{"compound": "trisilylamine adsorbed on TiN(111), with a full layer of O in the places of the next N, and H on one O in three", "system": "coverage 1.08 per nm², intact", "method": "r2SCAN+rVV10", "remark": "not checked against measurements; an idealized termination", "adsorption energy (negative if bound) [eV]": -0.68}
{"compound": "the reaction OH* → H* + O* on Al/Sc-terminated Al3Sc(111)", "method": "optB88-vdW//rev-vdW-DF2", "remark": "not checked against measurements", "reaction energy for separately adsorbed reactants and products [eV]": -1.21}
{"compound": "an extra Nb atom in amorphous Ti37Al27C36", "system": "relaxed from the largest voids, mean over sites", "method": "RPBE on r2SCAN geometries", "remark": "not checked against measurements; a learned potential made the glass", "solution energy relative to bulk Nb [eV]": 0.05}
{"compound": "zinc-blende InAs", "space_group": "F-43m", "system": "Sb on In's site, charge +2, no free-carrier scattering, 1e20 defects/cm³", "method": "HSE06 (partly with r2SCAN force constants) + T-matrix and Boltzmann transport", "remark": "the same calculation in r2SCAN missed its lab check on dopants that give free carriers", "average phonon-defect scattering rate at 0.5 THz due to the mass difference only [ns⁻¹]": 0.00021, "average phonon-defect scattering rate at 1 THz due to the mass difference only [ns⁻¹]": 0.0060, "average phonon-defect scattering rate at 1.5 THz due to the mass difference only [ns⁻¹]": 0.12, "average phonon-defect scattering rate at 2 THz due to the mass difference only [ns⁻¹]": 0.20}